DFT results

Compound & Space group & Case & Method & Remark & Result \\
\hline
ordered Hf0.5Zr0.5O2 & No. 7 & nearest-neighbor La_Hf–Mg_Hf pair, polar orthorhombic phase, Hf and Zr in alternate (001) planes, charge -1, atom: Mg with 7 O at 1.99 to 2.40 Å, part of the defect & r²SCAN ΔSCF & such values missed their lab check, which had only other elements; the frozen core may make Mg's shifts 10 to 20% too large & core-level Mg 2p binding-energy shift (relative to Mg on Hf's site at charge -2) 0.12 eV; initial-state part of the Mg 2p shift (relative to Mg on Hf's site at charge -2) 0.17 eV; final-state (screening) part of the Mg 2p shift (relative to Mg on Hf's site at charge -2) -0.05 eV \\
4H-silicon carbide & - & nearest-neighbor Mg_Si–P_C pair, 4H polytype, charge -1, on the C site with 4 Si at 1.89 Å and the Si site with 4 C at 1.88 to 1.89 Å, atom: Mg with 4 C at 2.04 to 2.58 Å and 1 P at 2.32 Å, part of the defect & PBEsol ΔSCF on r²SCAN geometries & such values missed their lab check, which had only other elements; the frozen core may make Mg's shifts 10 to 20% too large & core-level Mg 2p binding-energy shift (relative to Mg on Si's site at charge -2) 0.51 eV \\
monoclinic hafnium oxide & No. 14 & nearest-neighbor Mg_Hf–Zr_Hf pair, charge 0, atom: Mg with 7 O at 2.03 to 2.33 Å, part of the defect & r²SCAN ΔSCF & such values missed their lab check, which had only other elements; the frozen core may make Mg's shifts 10 to 20% too large & core-level Mg 2p binding-energy shift (relative to Mg on Hf's site at charge -2) 0.61 eV; initial-state part of the Mg 2p shift (relative to Mg on Hf's site at charge -2) 0.61 eV; final-state (screening) part of the Mg 2p shift (relative to Mg on Hf's site at charge -2) 0.00 eV \\
monoclinic gallium oxide & - & nearest-neighbor Mg_Ga–Si_Ga pair, charge 0, on the Ga site with 6 O at 1.94 to 2.07 Å and the Ga site with 4 O at 1.84 to 1.87 Å, atom: Mg with 6 O at 2.00 to 2.12 Å, part of the defect & r²SCAN ΔSCF & such values missed their lab check, which had only other elements; the frozen core may make Mg's shifts 10 to 20% too large & core-level Mg 2p binding-energy shift (relative to Mg on Ga's site at charge -1) 0.54 eV; initial-state part of the Mg 2p shift (relative to Mg on Ga's site at charge -1) 0.51 eV; final-state (screening) part of the Mg 2p shift (relative to Mg on Ga's site at charge -1) 0.03 eV \\
beta-silicon nitride & No. 176 & nearest-neighbor Mg_Si–Si_N pair, charge +3, on the N site with 3 Si at 1.73 to 1.74 Å, atom: Mg with 6 N at 2.24 to 2.82 Å and 2 Si at 2.89 Å, part of the defect & HSE06 ΔSCF on r²SCAN geometries & such values missed their lab check, which had only other elements; the frozen core may make Mg's shifts 10 to 20% too large & core-level Mg 2p binding-energy shift (relative to Mg on Si's site at charge -2) 7.46 eV \\
cubic diamond (carbon) & - & nearest-neighbor As_C–Mg_C pair, charge +1, atom: Mg with 9 C at 1.84 to 2.11 Å and 1 As at 2.21 Å, part of the defect & r²SCAN ΔSCF & such values missed their lab check, which had only other elements; one k-point can split like atoms by about 0.3 eV; the frozen core may make Mg's shifts 10 to 20% too large & core-level Mg 2p binding-energy shift (relative to Mg on C's site at charge -2) 5.93 eV; initial-state part of the Mg 2p shift (relative to Mg on C's site at charge -2) 5.85 eV; final-state (screening) part of the Mg 2p shift (relative to Mg on C's site at charge -2) 0.08 eV \\